At the HSE06+D3(BJ)//r²SCAN+rVV10 level, Si(100)-(2×1), with one OH and one H on each dimer, and every OH on the same side of the row (remark: a thin slab's edges, which may be those of its other face) shows a valence band maximum relative to the vacuum level of -5.15 eV and a conduction band minimum relative to the vacuum level of -3.41 eV.